formula	space group	system	theory	remark	out-of-plane strain ε_⊥ for the (001) orientation [%]
tetragonal ordered Hf0.5Zr0.5GeO4	I-4, No. 82	ε_biax = -1.5% in the (001) plane	GGA-PBEsol	-	1.305
tetragonal GeSi11	P-4m2, No. 115	ε_biax = +2.4% in the (001) plane	GGA-PBE	-	-1.782
α-cristobalite GeO2	P41212	+2% biaxial strain in the (001) plane	GGA-PBE	-	-1.034
α-pentatantalum trisilicide	I4/mcm, No. 140	ε_biax = +0.8% in the (001) plane	GGA-PBEsol	-	-0.603
tetragonal ordered PbZr0.5Ti0.5O3	I4/m, No. 87	ε_biax = -1.5% in the (001) plane	GGA-PBEsol	-	1.237
BaSrHfTiO6	P4/nmm	-1.5% biaxial strain in the (001) plane	GGA-PBEsol	-	0.830
tetragonal ordered Hf0.5Zr0.5N	P4/mmm, No. 123	ε_biax = +1% in the (001) plane	GGA-PBEsol	-	-0.314
Cr3P	I-4	+1% biaxial strain in the (001) plane	GGA-PBE	doubtful	-0.816
tetragonal ordered Mg0.5Zn0.5O	P-4m2, No. 115	ε_biax = -1.5% in the (001) plane	GGA-PBE	-	2.211
tetragonal AlGa2Sb3	I-4m2, No. 119	ε_biax = -1% in the (001) plane	GGA-PBEsol	-	0.932
CaMnFeP2	I-4m2	-2% biaxial strain in the (001) plane	GGA-PBEsol	-	2.274
tetragonal SnInCu6	P4/mmm, No. 123	ε_biax = +0.5% in the (001) plane	GGA-PBE	-	-0.478
tetragonal ordered Hf0.25Zr0.75O2	P-4m2, No. 115	ε_biax = +1% in the (001) plane	GGA-PBEsol	-	-0.396
tetragonal PdIr2	I4/mmm, No. 139	ε_biax = -1.6% in the (001) plane	GGA-PBEsol	-	1.699
tetragonal BeLiP	P4/nmm, No. 129	ε_biax = +1% in the (001) plane	GGA-PBE	-	-0.422
tetragonal Al3Cu2Ag2	I4mm, No. 107	ε_biax = -0.5% in the (001) plane	r²SCAN	-	0.654